Task: estimate the DFT (r2SCAN) result for W on Hf's site next to a vacancy of Hf in HfZrO4 (Pc) (polar orthorhombic phase, Hf and Zr in alternate (001) planes, charge -2) (remark: such values missed their lab check, which had only other elements).
Answer: Zr 3d initial-state CLS (binding-energy scale, perfect-crystal reference) of one atom at a distance of 4.7 Å from the defect centre -0.37 eV